Hf2TiPdN (P4/mmm); DFT-r2SCAN; R at λ = 450 nm 50 %; R at λ = 550 nm 50 %; R at λ = 633 nm 48 %; R at λ = 650 nm 50 %
CaGaGe3 (P21/m, No. 11); DFT-r2SCAN; plasma frequency ωp 3.15 eV; vF,rms 6.50 ×10⁵ m/s; ρ0λ product 34.0 ×10⁻¹⁶ Ω m²; minimum unscreened plasma frequency 2.20 eV; ωp,max 4.04 eV; ρλ product along the best axis 21.4 ×10⁻¹⁶ Ω m²
Cu5Ag3 (P4/mmm, No. 123); DFT-r2SCAN; density of states at the Fermi level 0.29 per eV per atom
ordered Cs0.5Na1.5TlI3 (C2/m, No. 12); r²SCAN+rVV10; energy above the hull (EAH) 36 meV atom⁻¹; E_coh 2.71 eV/atom; ρ_calc 4.84 g/cm3; heat of formation with spin-orbit effects included -1.205 eV/atom
HfNiRhZn (I-4m2); DFT-r2SCAN; absorptive part of the interband relative permittivity at 3 eV 17; absorptive part of the interband relative permittivity at 5 eV 12
Sr5Cu4 (P63/mcm, No. 193); DFT-r2SCAN; cell volume per atom 30.9 Å^3/atom
Rb2CrO4 (Pnma); DFT-HSE06; calculated direct band gap 4.60 eV; calculated band gap in the presence of spin-orbit coupling 4.60 eV
Ti3Ni3GeSi2 (P-62m, No. 189); DFT-HSE06; calculated bandgap 0.00 eV
CoFeCm2O6 (P21/c); r²SCAN+U; per-atom curium 5f orbital population (occupied states) 7.1; centroid of the occupied Cm 5f PDOS (VBM set to zero) -1.08 eV; number of 2p electrons per oxygen atom in filled states 5.0; occupied O 2p band center relative to the valence band maximum -3.08 eV
Li2OsO5 (Cc, No. 9); r²SCAN shifted to the HSE06 gap; refractive index n in the crystallographic c direction at λ = 589 nm 2.25; refractive index for 589 nm light polarised parallel to the b-axis 2.38; refractive index at 589 nm normal to the bc plane 2.51
La4In3Ge (Pmm2); DFT-r2SCAN; density of states at the Fermi level 0.51 per eV per atom
Ta2Pd3Pt2 (C2/m, No. 12); DFT-r2SCAN; σ_abs/V for a small spherical nanoparticle in water at λ = 400–700 nm 7.4 μm²/μm³; σ_abs/V for a small spherical nanoparticle in water at λ = 700–1350 nm 3.6 μm²/μm³
Pt2Te3 (R-3m, No. 166); r²SCAN+rVV10; number of 5d electrons per platinum atom in filled states 8.8; occupied Pt 5d band center relative to the Fermi level -3.89 eV; number of 5s electrons per tellurium atom in filled states 1.9; occupied Te 5s band center relative to the Fermi level -11.93 eV; number of 5p electrons per tellurium atom in filled states 4.1; occupied Te 5p band center relative to the Fermi level -3.83 eV
TlIO2F2 (Pca21, No. 29); DFT-r2SCAN; number of 6s electrons per thallium atom in filled states 1.9; occupied Tl 6s band center relative to the valence band maximum -1.95 eV; number of 6p electrons per thallium atom in filled states 0.4; occupied Tl 6p band center relative to the valence band maximum -2.90 eV; number of 5p electrons per iodine atom in filled states 2.2; occupied I 5p band center relative to the valence band maximum -5.09 eV
bismuth titanate (Bi4Ti3O12) (Aea2, No. 41); r²SCAN shifted to the HSE06 gap + spin-orbit coupling; refractive index at 589 nm for light polarized along a 2.58; refractive index for 589 nm light polarised parallel to the b-axis 2.50; refractive index n in the crystallographic c direction at λ = 589 nm 2.50 [experimental value: Bi4Ti3O12 (phase not stated): refractive index = 2.6725 (at 589 nm), refractive index = 2.59 (single crystal)]
NaGaSn2Br6 (R3, No. 146); r²SCAN+rVV10; cell volume per atom 33.7 Å^3/atom
MnPd3In (C2/c); DFT-r2SCAN; electric field gradient Vzz at Mn -1.35 ×10²¹ V/m²; electric field gradient asymmetry η at the manganese nucleus 0.70; magnitude of the Mn quadrupole coupling constant 10.8 MHz; highest Mn NQR frequency 3.01 MHz; electric field gradient Vzz at In -3.64 ×10²¹ V/m²; electric field gradient asymmetry η at the indium nucleus 0.23
Mo3Co2N (P4132, No. 213); DFT-r2SCAN; formation energy from the elements -0.15 eV/atom
BaPdInSn (R3m); DFT-r2SCAN; K0 50 GPa
La4InSnO (Cmcm, No. 63); DFT-r2SCAN; electric field gradient Vzz at In -3.49 ×10²¹ V/m²; electric field gradient asymmetry η at the indium nucleus 0.63; magnitude of the In quadrupole coupling constant 65.2 MHz; highest In NQR frequency 10.5 MHz; electric field gradient Vzz at Sn -4.73 ×10²¹ V/m²; electric field gradient asymmetry η at the tin nucleus 0.98
BaRhAgSn2 (I-4m2, No. 119); DFT-r2SCAN; Ba-5d N(EF) per eV per Ba atom 0.69; Rh-4d N(EF) per eV per Rh atom 1.10; Ag-4d N(EF) per eV per Ag atom 0.099; Sn-5s N(EF) per eV per Sn atom 0.064; Sn-5p N(EF) per eV per Sn atom 0.66
Gd5Fe2B6 (R-3m, No. 166); DFT-r2SCAN; saturation magnetic polarisation Js 2.02 T; spin polarization P at the Fermi energy 13 %
C12H10MnN2O6 (C2/c, No. 15); r²SCAN+rVV10; cell volume per atom 9.1 Å^3/atom
SrGeBi (Cmcm); r²SCAN+rVV10; spectral width of the hyperbolic regime 0.00 eV; mean ε2 over 800–2500 nm (interband only, no Drude term) 37
Ag2Au2Zn (C2/c, No. 15); DFT-r2SCAN; NN Au–Zn separation 2.76 Å; nearest-neighbour Ag–Ag distance 2.81 Å
BaCuF4 (I4/mcm, No. 140); r²SCAN shifted to the HSE06 gap; refractive index extrapolated to infinite wavelength 1.48; ε∞ 2.20; n(589 nm) 1.49; optical birefringence (λ → ∞) 0.015; optical birefringence at 589 nm 0.016; Abbe no. 82
K5AgO2Se (P4/mmm, No. 123); r²SCAN + spin-orbit coupling; r2SCAN+SOC band gap 1.84 eV
YGa5Al (P4/mmm, No. 123); DFT-r2SCAN; Y-4d N(EF) per eV per Y atom 0.40; Ga-4s N(EF) per eV per Ga atom 0.10; Ga-4p N(EF) per eV per Ga atom 0.26; Al-3p N(EF) per eV per Al atom 0.11
VCr (Imma, No. 74); DFT-r2SCAN; average Bader volume per V atom 11.6 Å³; average Bader volume per Cr atom 13.6 Å³
RhV4S8 (P-1); DFT-r2SCAN; K0 74 GPa
Cs3KNa2Bi2 (P3m1); r²SCAN+rVV10; DOS effective mass md* of the conduction band 0.14 m_0; 300 K effective density of conduction-band states NC 1.3e+18 cm⁻³; energy distance from the lowest conduction band to the next 1.51 eV; valence-band hole effective mass 2.9 m_0; hole DOS effective mass 6.0 m_0; effective valence band density of states (300 K) 3.7e+20 cm⁻³
MnRh3Ir12 (P4/mmm); DFT-r2SCAN; Fermi-level density of states g(EF) in the presence of SOC 0.90 per eV per atom; E_coh with spin-orbit coupling 6.05 eV/atom